| compound | system | theory | remark | QCC C_Q for In-115 [MHz] | quadrupole asymmetry parameter η |
|---|---|---|---|---|---|
| InGaZnO4 in the amorphous state | In atom (bonded to 6 O; 3.48 Å from the defect) at an O vacancy (charge 0; the missing O was bonded to 2 Ga and 1 Zn; nearest metals Ga at 1.4 Å, Ga at 1.5 Å, Zn at 2.8 Å, In at 2.9 Å and In at 3.4 Å) | r2SCAN meta-GGA | such values missed their lab check, which had only other elements; a learned potential made the glass; includes a lasting rearrangement of the glass | -333 | 0.30 |